DFT results

Compound, Space group, Method, Remark, Result, measured
CaCrO(PO4), "C2/c, no. 15", hybrid DFT (HSE06), -, theoretical Eg^dir 3.88 eV, -
rock-salt EuSe, Fm-3m, hybrid DFT (HSE06), -, theoretical bandgap energy 0.6 eV, "band gap 1.8 eV (NaCl structure, 4f7 to 4f6(5d6s)1 gap)"
ScPaGe2O8, "I-4m2, no. 119", DFT (r2SCAN), -, me* (DOS) 32 mₑ; conduction band effective density of states Nc at 300 K 4.6e+21 cm^-3; energy separation to the next conduction band 0.00 eV; hole effective mass 1.9 mₑ; mh* (DOS) 8.9 mₑ; effective density of states for holes at T = 300 K 6.6e+20 cm^-3, -
VRh2Zn, Pmmm, DFT (r2SCAN), -, mean Bader charge on vanadium atoms 1.21 e; mean Bader charge on rhodium atoms -0.80 e; mean Bader charge on zinc atoms 0.39 e, -
NbFeNiAl, "F-43m, no. 216", DFT (r2SCAN), "metallic, and in good metals electrons carry most of the heat", Pugh's ductility index (B/G) 1.98; longitudinal sound velocity 6.59 km s⁻¹; speed of sound (transverse waves) 3.62 km s⁻¹; average sound speed v_avg 4.03 km s⁻¹; Debye temperature 507 K; minimum phonon thermal conductivity 1.4 W/(m K), -
Rb2CdSiTe4, I-42m, r2SCAN+rVV10, -, dNN(Si–Te) 2.55 Å; dNN(Cd–Te) 2.86 Å; Rb–Rb nearest-neighbor distance 3.61 Å, -
Rb3Ce2YSe6, "C2/m, no. 12", r2SCAN+rVV10, -, electron band mass 10.00 mₑ, -
Zr3InN, "P4/mbm, no. 127", DFT (r2SCAN), -, dNN(Zr–N) 2.22 Å; dNN(Zr–In) 3.00 Å, -